Computed values

Si(111), with one H on each top Si atom, etch step (*Si)3SiI + HI(g) → (*Si)2SiI2 + *SiH (HI breaking the Si-Si back bond), 1.15 nm² cell by r2SCAN+rVV10 (remark: its k-points omit Γ, so the gap may be too wide) → highest occupied level of the slab (before the step, relative to vacuum) -5.22 eV, lowest unoccupied level of the slab (before the step, relative to vacuum) -3.80 eV
α-cristobalite SiO₂(101) surface with 4.9 single silanol groups/nm², reaction O-Zr(NEtMe)(OH)2* + H2O → O-Zr(OH)3* + HNEtMe (co-reactant's ligand exchange; following O-H* + Zr(NEtMe)4 → O-Zr(NEtMe)3* + HNEtMe and then O-Zr(NEtMe)3* + H2O → O-Zr(NEtMe)2(OH)* + HNEtMe and then O-Zr(NEtMe)2(OH)* + H2O → O-Zr(NEtMe)(OH)2* + HNEtMe; the grafted Zr is bonded to one O and one OH of the surface), in-plane supercell area of 1.63 nm² by r2SCAN+rVV10 → highest occupied level of the slab (before the step, relative to vacuum) -5.42 eV, lowest unoccupied level of the slab (before the step, relative to vacuum) -1.33 eV, change in the cell's outward dipole (at the transition state, from the surface before the step) 0.12 e Å
F/NH-terminated β-Si₃N₄(0001) (6.0 F/nm², 6.0 NH/nm²), etch step (*N)2(*NH)SiF + COF2(g) → (*N)2SiF2 + *NH(COF) (COF2 breaking the Si-N back bond (to *NH)), simulation cell of 1.50 nm² by r2SCAN+rVV10 (remark: one edge is a state of the slab's back) → highest occupied level of the slab (before the step, relative to vacuum) -6.26 eV, lowest unoccupied level of the slab (before the step, relative to vacuum) -1.67 eV
Si0.5Ge0.5(100)-(2×1), with one H on each dimer atom, etch step (*Ge)(*Si)Si(OH)2 + H2O(g) + H2O(g) → (*Ge)Si(OH)3 + *SiH + H2O(g) (H2O breaking the Si-Si back bond, with a second H2O as the proton's relay; once the site has reacted with 1 H2O), at the Si that starts bonded to O at 1.64, O at 1.65, Si at 2.36 and Ge at 2.41 Å, whose 2.36 Å bond breaks, 1.22 nm² cell by r2SCAN+rVV10 (remark: its k-points omit Γ, so the gap may be too wide; one random arrangement of the alloy) → highest occupied level of the slab (before the step, relative to vacuum) -4.96 eV, lowest unoccupied level of the slab (before the step, relative to vacuum) -3.26 eV